Computed values

- amorphous InGaZnO4 (cooled at 3 K/ps), O atom (bonded to 2 Ga and 1 Zn; to 1 In and 2 Ga without the defect; 3.48 Å from the defect) at interstitial H (charge -1; as a hydroxyl; nearest metals Zn at 2.5 Å, In at 2.5 Å, Zn at 2.5 Å, In at 2.6 Å and Zn at 2.6 Å): r2SCAN meta-GGA (remark: such values missed their lab check; a learned potential made the glass; it may ionize in a larger cell; metals trap two of the electrons, and in HSE06 such forms are almost never as stable as charge +1; includes a lasting rearrangement of the glass) C_Q (e²qQ/h) of ¹⁷O 5.28 MHz, electric field gradient asymmetry parameter 0.70
- amorphous In-Ga-Zn-O (In:Ga:Zn = 1:3:6), O atom (bonded to 1 In, 1 Ga and 1 Zn at 1.81 to 2.07 Å), melt-quench model no. 7, without defects: r²SCAN with semicore states (remark: such values missed their lab check; a learned potential made the glass) C_Q (e²qQ/h) of ¹⁷O 5.49 MHz
- a-Ga-Zn-O (cation ratio Ga:Zn = 1:1), O atom (bonded to 1 Ga and 2 Zn; 3.26 Å from the defect) at an O vacancy with one H 3.9 Å away (charge -1; as H on metal; the missing O was bonded to 3 Ga; the metals nearest to the vacant site are Ga at 1.3 Å, Ga at 1.5 Å, Zn at 1.8 Å, Zn at 3.2 Å and Zn at 3.3 Å): LAK on r²SCAN geometries (remark: such values missed their lab check; a learned potential made the glass; metals trap two of the electrons) C_Q (e²qQ/h) of ¹⁷O 5.23 MHz
- amorphous In-Ga-Zn-O (In:Ga:Zn = 1:4:1), O atom (bonded to 2 In and 1 Ga; 2.70 Å from the defect) at interstitial H (charge -1; as H on metal; nearest metals Ga at 1.6 Å, Zn at 1.8 Å, Ga at 2.8 Å, Ga at 2.9 Å and In at 3.1 Å): HSE06 on r²SCAN geometries (remark: such values missed their lab check; a learned potential made the glass; usually not the lowest form at this charge; includes a lasting rearrangement of the glass) C_Q (e²qQ/h) of ¹⁷O 5.43 MHz
- a-Ga-Zn-O (cation ratio Ga:Zn = 2:1), O atom (bonded to 2 Ga and 2 Zn; 3.81 Å from the defect) at an O vacancy with one H 2.6 Å away (charge -1; as H on metal; the missing O was bonded to 3 Ga; the metals nearest to the vacant site are Ga at 1.4 Å, Ga at 1.6 Å, Ga at 2.2 Å, Ga at 3.4 Å and Zn at 3.4 Å): r2SCAN meta-GGA (remark: such values missed their lab check; a learned potential made the glass; metals trap two of the electrons) C_Q (e²qQ/h) of ¹⁷O 3.76 MHz, electric field gradient asymmetry parameter 0.71
- amorphous In-Ga-Zn-O (In:Ga:Zn = 2:3:1), O atom (bonded to 2 Ga and 2 Zn; 3.60 Å from the defect) at interstitial H (charge -1; as H on metal; nearest metals Ga at 1.9 Å, Ga at 2.0 Å, In at 2.0 Å, Zn at 2.6 Å and In at 3.3 Å): HSE06 on r²SCAN geometries (remark: such values missed their lab check; a learned potential made the glass; usually not the lowest form at this charge) C_Q (e²qQ/h) of ¹⁷O 1.68 MHz
- a-In-Ga-O (cation ratio In:Ga = 1:2), O atom (bonded to 1 In and 2 Ga; 3.71 Å from the defect) at an O vacancy (charge +2; the missing O was bonded to 1 In and 2 Ga; nearest metals Ga at 2.0 Å, Ga at 2.1 Å, In at 2.2 Å, Ga at 3.3 Å and Ga at 3.5 Å): LAK on r²SCAN geometries (remark: such values missed their lab check; a learned potential made the glass) C_Q (e²qQ/h) of ¹⁷O 4.93 MHz
- a-In-Zn-O (cation ratio In:Zn = 2:1), O atom (bonded to 3 In; 2.77 Å from the defect) at an O vacancy (charge +2; the missing O was bonded to 2 In and 1 Zn; nearest metals In at 2.4 Å, Zn at 2.6 Å, In at 2.8 Å, In at 3.0 Å and In at 3.1 Å): r2SCAN meta-GGA (remark: such values missed their lab check; a learned potential made the glass) C_Q (e²qQ/h) of ¹⁷O 3.06 MHz, electric field gradient asymmetry parameter 0.23
- a-In-Ga-O (cation ratio In:Ga = 3:1), O atom (bonded to 4 In; 3.17 Å from the defect) at interstitial H (charge +1; as a hydroxyl; nearest metals In at 2.7 Å, In at 2.7 Å, In at 2.8 Å, Ga at 3.1 Å and In at 3.5 Å): r2SCAN meta-GGA (remark: such values missed their lab check; a learned potential made the glass; the sign means little, as η is near 1) C_Q (e²qQ/h) of ¹⁷O 3.10 MHz, electric field gradient asymmetry parameter 0.95
- amorphous In-Ga oxide (In:Ga = 2:1), O atom (bonded to 3 In and 1 Ga; 2.40 Å from the defect) at interstitial H (charge -1; as H on metal; nearest metals Ga at 1.7 Å, In at 1.9 Å, Ga at 3.0 Å, In at 3.2 Å and In at 3.4 Å): HSE06 on r²SCAN geometries (remark: such values missed their lab check; a learned potential made the glass; the structure isn't a minimum in HSE06; usually not the lowest form at this charge) C_Q (e²qQ/h) of ¹⁷O -2.33 MHz
- a-Ga-Zn-O (cation ratio Ga:Zn = 1:2), O atom (bonded to 4 Zn; 3.55 Å from the defect) at interstitial H (charge -1; as a hydroxyl; nearest metals Zn at 2.4 Å, Ga at 2.6 Å, Zn at 2.6 Å, Ga at 2.6 Å and Zn at 3.0 Å): r2SCAN meta-GGA (remark: such values missed their lab check; a learned potential made the glass; metals trap two of the electrons, and in HSE06 such forms are almost never as stable as charge +1) C_Q (e²qQ/h) of ¹⁷O 1.19 MHz, electric field gradient asymmetry parameter 0.79
- a-In-Zn-O (cation ratio In:Zn = 1:2), O atom (bonded to 1 In and 3 Zn; 3.34 Å from the defect) at an O vacancy holding two H (charge +2; as one H on metal and a hydroxyl; the missing O was bonded to 2 In and 1 Zn; nearest metals Zn at 1.9 Å, In at 2.0 Å, In at 2.0 Å, In at 3.2 Å and Zn at 3.9 Å): r2SCAN meta-GGA (remark: such values missed their lab check; a learned potential made the glass; the sign means little, as η is near 1) C_Q (e²qQ/h) of ¹⁷O 1.82 MHz, electric field gradient asymmetry parameter 0.99
- a-In-Ga-O (cation ratio In:Ga = 1:1), O atom (bonded to 3 Ga at 1.90 to 1.98 Å), melt-quench model no. 6, without defects: r²SCAN with semicore states (remark: such values missed their lab check; a learned potential made the glass) C_Q (e²qQ/h) of ¹⁷O 3.83 MHz
- amorphous In-Ga-Zn oxide (In:Ga:Zn = 3:2:1), O atom (bonded to 2 In and 1 Ga; 3.17 Å from the defect) at an O vacancy (charge +2; the missing O was bonded to 1 In and 2 Ga; nearest metals In at 2.2 Å, Ga at 2.4 Å, Ga at 3.2 Å, In at 3.7 Å and Ga at 3.8 Å): r2SCAN meta-GGA (remark: such values missed their lab check; a learned potential made the glass) C_Q (e²qQ/h) of ¹⁷O 4.83 MHz, electric field gradient asymmetry parameter 0.54
- a-Ga-Zn-O (cation ratio Ga:Zn = 1:5), O atom (bonded to 4 Zn at 1.94 to 2.12 Å), melt-quench model no. 7, without defects: r²SCAN with semicore states (remark: such values missed their lab check; a learned potential made the glass) C_Q (e²qQ/h) of ¹⁷O -2.41 MHz
- amorphous In-Ga-Zn oxide (In:Ga:Zn = 3:1:1), O atom (bonded to 1 In, 1 Ga and 1 Zn at 1.81 to 2.11 Å), defect-free, quenched sample 6: LAK on r²SCAN geometries (remark: such values missed their lab check; a learned potential made the glass) C_Q (e²qQ/h) of ¹⁷O 5.37 MHz